Simulation summary

Compound & Space group & Case & Functional & Result \\
\hline
wurtsalt ZnZrN$_{2}$ & #156 & - & r2SCAN & r²SCAN adhesion energy per unit area on silver (111) 0.89 J/m2; specific interfacial energy in contact with silver (111) using the r2SCAN functional 1.62 J/m2; r2SCAN wetting ratio with Ag(111) 0.49 \\
CuInW$_{2}$O$_{8}$ & #15 & - & r2SCAN & r²SCAN adhesion energy per unit area on silver (111) 0.67 J/m2; specific interfacial energy in contact with silver (111) using the r2SCAN functional 0.78 J/m2; r2SCAN wetting ratio with Ag(111) 0.37 \\
Ba2MgGe2O7 & P-421m & - & r2SCAN & r²SCAN adhesion energy per unit area on silver (111) 0.18 J/m2; specific interfacial energy in contact with silver (111) using the r2SCAN functional 1.60 J/m2; r2SCAN wetting ratio with Ag(111) 0.10 \\
Ba$_{3}$MgTaNbO$_{9}$ & #156 & - & r2SCAN & r²SCAN adhesion energy per unit area on silver (111) 0.28 J/m2; r2SCAN wetting ratio with Ag(111) 0.15 \\
K$_{2}$Ca(SeO$_{3}$)$_{2}$ & #166 & partner: Ag(111) & r2SCAN & r²SCAN adhesion energy per unit area on silver (111) 0.07 J/m2; r2SCAN wetting ratio with Ag(111) 0.04; specific interfacial energy in contact with silver (111) using the r2SCAN functional 1.09 J/m2 \\